Te1 Zn1 (space group No. 216), Vac_Zn–Vac_Zn center, most stable geometry for each charge state
functional: DFT-HSE06
remark: the pair may not be bound; not checked against measurements
Fermi level above E_V at which the stable charge state changes between -3 and -4, for a hydrostatic volume change of -1.5%: 1.745 eV
Fermi level above E_V at which the stable charge state changes between -3 and -4, for a hydrostatic volume change of +1.5%: 1.727 eV
thermodynamic transition level -3/-4 above the valence band edge for -2% biaxial strain on (001), in the most stable defect orientation: 1.715 eV
thermodynamic transition level -3/-4 above the valence band edge for +2% biaxial strain on (001), in the most stable defect orientation: 1.633 eV
Fermi level above E_V at which the stable charge state changes between -3 and -4, for the lowest-energy defect orientation at -1% strain under uniaxial stress along [110]: 1.713 eV
Fermi level above E_V at which the stable charge state changes between -3 and -4, for the lowest-energy defect orientation at +1% strain under uniaxial stress along [110]: 1.719 eV

F-terminated m-HfO₂(1̄11) (18.3 F nm⁻²), reaction Hf* + PMe3(g) → Hf(PMe3)* at a top Hf atom (originally bonded to 6 F; already out on the surface, 6.3 Å from its lattice site), rebuilt surface structure, A_cell = 1.31 nm²
functional: HSE06-D3(BJ)//r2SCAN+rVV10
remark: not checked against measurements; a state may be metastable; the surface has many rebuilt forms, and lower ones may exist; the surface is metastable, as it has a lower form
ΔE_uptake of the ligand: -1.77 eV